Calculated properties

1. InGaZnO<sub>4</sub> in a low-density amorphous state at 5.53 g/cm³, O atom (of a hydroxyl; neighbours Ga at 2.05 Å (which has 4 O), In at 2.30 Å (6 O), In at 2.39 Å (5 O); H at 0.987 Å; 0.99 Å from the defect) at an O vacancy holding two H (charge +2; as one H on metal and a hydroxyl; the missing O was bonded to 2 In, 1 Ga and 1 Zn; nearest metals Ga at 1.7 Å, Zn at 2.0 Å, In at 2.6 Å, In at 2.9 Å and Ga at 3.1 Å): LAK ΔSCF on r2SCAN geometries (remark: a learned potential made the glass; without the cell's charged background, about 0.2 eV higher per unit of positive charge) O 1s binding energy relative to the average for oxygen in the defect-free film 1.88 eV
2. amorphous In-Ga-Zn oxide (In:Ga:Zn = 5:1:6), O atom (of those within 4 Å) whose 1s level changes most at an O vacancy holding one H (charge +1): r2SCAN ΔSCF (remark: not checked against measurements; a learned potential made the glass; without the cell's charged background, about 0.2 eV higher per unit of positive charge; some sites include a lasting rearrangement of the glass) O 1s XPS binding-energy shift from the element's mean in the defect-free film (12-site average) 0.11 eV, minimum ΔE<sub>B</sub>(O 1s) over 12 sites, referenced to the mean for O in the defect-free film -0.67 eV, highest O 1s core-level shift among 12 sites, relative to the mean O 1s binding energy of the defect-free film 0.78 eV
3. orthorhombic HfO2(100) on amorphous SiO2, O atom (bonded to 2 Si at 1.60 to 1.61 Å with an angle of 151°; 5.5 Å from the defect's centre; 3.6 Å into the amorphous SiO2 from the interface) at interstitial O (charge 0; 6.2 Å into the amorphous SiO2 from the interface) in a stack: r2SCAN ΔSCF on HSE06 geometries (remark: atoms' shifts narrowly missed their lab check; one small model of the interface) change in the same atom's O 1s binding energy on introducing the defect 0.01 eV
4. a-InGaO (In:Ga = 3:1), O atom (neighbours In at 1.99 Å (which has 4 O), In at 2.05 Å (5 O), In at 2.13 Å (6 O); 2.01 Å from the defect) at an O vacancy (charge +2; the missing O was bonded to 3 In; nearest metals In at 2.2 Å, In at 2.3 Å, In at 2.3 Å, In at 3.6 Å and In at 3.6 Å): LAK ΔSCF on r2SCAN geometries (remark: not checked against measurements; a learned potential made the glass; without the cell's charged background, about 0.2 eV higher per unit of positive charge) O 1s binding energy relative to the average for oxygen in the defect-free film 0.19 eV
5. amorphous SiO<sub>2</sub> with an amorphous Al<sub>2</sub>O<sub>3</sub> overlayer, O atom (bonded to 4 Al at 1.80 to 2.25 Å; 4.6 Å from the defect's centre; 1.3 Å into the amorphous Al2O3 from the interface) at an O vacancy (charge 0; 0.5 Å into the amorphous SiO2 from the interface) in a stack: PBEsol ΔSCF on HSE06 geometries (remark: atoms' shifts narrowly missed their lab check; one small model of the interface) change in the same atom's O 1s binding energy on introducing the defect 0.10 eV, initial-state contribution to the O 1s core-level shift relative to the same atom without the defect 0.09 eV, core-hole screening contribution to the O 1s shift with respect to the same atom in the absence of the defect 0.01 eV
6. amorphous multicomponent oxide with In, Ga and Zn cations in a mole ratio of 3:1:2, O atom (neighbours Ga at 1.87 Å (which has 4 O), Zn at 1.98 Å (4 O), Zn at 1.99 Å (4 O), In at 2.54 Å (4 O); 3.35 Å from the defect) at an O vacancy (charge 0; the missing O was bonded to 2 In and 1 Ga; nearest metals Ga at 1.5 Å, In at 1.8 Å, In at 2.5 Å, Ga at 3.4 Å and Zn at 3.5 Å): LAK ΔSCF on r2SCAN geometries (remark: not checked against measurements; a learned potential made the glass) O 1s binding energy relative to the average for oxygen in the defect-free film 0.41 eV
7. bare CoSi2(111), ending in a Si-Co-Si trilayer, O atom (bonded to C and Si, and to Si of the surface; one of 3 alike) of intact adsorbed Si(OEt)4, coverage 0.91 per nm²: RPBE ΔSCF on r2SCAN+rVV10 geometries (remark: not checked against measurements) core-level O 1s binding-energy shift (relative to O bonded to C and Si in gaseous Si(OEt)4, after adding the adsorbate-free surface's work function) 0.23 eV
8. bare Al(111) surface, O atom (bonded to H and C, and to Al of the surface) of intact adsorbed acetic acid, surface coverage 0.91 nm⁻²: r2SCAN ΔSCF on r2SCAN+rVV10 geometries (remark: not checked against measurements) O 1s core-electron binding energy shift (ΔCEBE) from the O with bonded neighbours H and C in AcOH vapour, once the pre-adsorption work function is added to the surface value -2.97 eV, initial-state part of the O 1s shift (relative to O bonded to H and C in gaseous AcOH, after adding the adsorbate-free surface's work function) 0.41 eV, final-state (screening) part of the O 1s shift (relative to O bonded to H and C in gaseous AcOH, after adding the adsorbate-free surface's work function) -3.38 eV
9. amorphous InGaZnO<sub>4</sub> with an amorphous Al<sub>2</sub>O<sub>3</sub> overlayer, O atom (bonded to 1 C at 1.39 Å, 1 Al at 1.99 Å and 1 Ga at 2.18 Å; bonded to the added C; 0.2 Å into the amorphous InGaZnO4 from the interface) at C on O's site with added H (charge +3; 0.3 Å into the amorphous InGaZnO4 from the interface) in a stack: HSE06 ΔSCF (remark: atoms' shifts narrowly missed their lab check; one small model of the interface; includes a wider rearrangement of the stack; atoms move off their sites; a lower structure may be missing) change in the same atom's O 1s binding energy on introducing the defect 1.39 eV
10. bare monoclinic HfO2(001), O atom (bonded to Mo) of intact adsorbed MoO2Cl2, coverage 0.95 per nm²: PBEsol ΔSCF on r2SCAN+rVV10 geometries (remark: not checked against measurements; the surface is metastable, as it has a lower form; partly dissociated, with a bond stretched by over 18%; at best metastable, as a reacted form is lower; a bond of the surface opens) O 1s core-level shift (CLS) from the line of O bound to Mo in gas-phase MoO<sub>2</sub>Cl<sub>2</sub> -2.04 eV
11. amorphous In-Ga oxide (In:Ga = 1:1), O atom (neighbours Ga at 1.83 Å (which has 4 O), In at 2.11 Å (6 O), In at 2.12 Å (5 O); 2.74 Å from the defect) at an O vacancy holding one H (charge +1; as H on metal; the missing O was bonded to 2 In and 1 Ga; nearest metals Ga at 1.7 Å, In at 2.1 Å, In at 2.8 Å, Ga at 3.1 Å and Ga at 3.2 Å): r2SCAN ΔSCF (remark: not checked against measurements; a learned potential made the glass; without the cell's charged background, about 0.2 eV higher per unit of positive charge) O 1s binding energy relative to the average for oxygen in the defect-free film 0.05 eV
12. α-cristobalite SiO2(101) with 4.9 single silanols per nm², O atom (in C4H10AlO4; bonded to O and C; accepting an H bond from O) of the adsorbed product of the step O-AlMe(OiPr)* + O3 → O-Al(OiPr)(CH2-OOOH)* (earlier: AlMe2(OiPr) monomer binds at O-H and loses Me as CH4), coverage 0.61 per nm²: PBEsol ΔSCF on r2SCAN+rVV10 geometries (remark: not checked against measurements; the product may have lower forms) O 1s core-level shift with respect to O bound to another O in gaseous O<sub>3</sub> -1.66 eV
13. amorphous In-Ga-Zn oxide (In:Ga:Zn = 4:2:3), O atom (of a hydroxyl; neighbours Zn at 2.10 Å (which has 4 O), In at 2.16 Å (6 O), In at 2.25 Å (6 O); H at 0.989 Å; 0.99 Å from the defect) at interstitial H (charge +1; as a hydroxyl; nearest metals Zn at 2.4 Å, Zn at 2.5 Å, Ga at 2.6 Å, In at 2.7 Å and In at 2.8 Å): HSE06 ΔSCF on r2SCAN geometries (remark: a learned potential made the glass; without the cell's charged background, about 0.2 eV higher per unit of positive charge) O 1s binding energy relative to the average for oxygen in the defect-free film 1.20 eV
14. amorphous multicomponent oxide with In, Ga and Zn cations in a mole ratio of 3:1:1, O atom (neighbours Ga at 1.86 Å (which has 4 O), In at 2.12 Å (5 O), In at 2.37 Å (6 O); 2.2 Å from the defect) at an O vacancy (charge +2; the missing O was bonded to 2 In and 1 Ga; nearest metals Ga at 1.9 Å, In at 2.2 Å, In at 2.2 Å, In at 3.4 Å and In at 3.8 Å): HSE06 ΔSCF on r2SCAN geometries (remark: not checked against measurements; a learned potential made the glass; includes a lasting rearrangement of the glass; without the cell's charged background, about 0.2 eV higher per unit of positive charge) O 1s binding energy relative to the average for oxygen in the defect-free film 0.12 eV
15. clean NiSi(010) surface (indexed in Pnma with b as the shortest axis), O atom (in C3NiO3; bonded to C; one of 3 alike) of reacted Ni(CO)4 (split into C3NiO3 (on Ni and Si) and CO (on Ni)), surface coverage 0.89 nm⁻²: RPBE ΔSCF on r2SCAN+rVV10 geometries (remark: not checked against measurements; the thin slab distorts; the surface is metastable, as it has a lower form; other products may be lower) ΔE<sub>B</sub>(O 1s) relative to C-bonded O in Ni(CO)<sub>4</sub> gas with the surface's pre-adsorption work function added -2.77 eV
16. amorphous multicomponent oxide with In, Ga and Zn cations in a mole ratio of 2:2:1, O atom (neighbours Ga at 1.85 Å (which has 4 O), Ga at 1.87 Å (4 O), In at 2.05 Å (5 O)), sample 8, generated by quenching, no defect introduced: HSE06 ΔSCF on r2SCAN geometries (remark: not checked against measurements; a learned potential made the glass) O 1s binding energy relative to the average for oxygen in the defect-free film 0.52 eV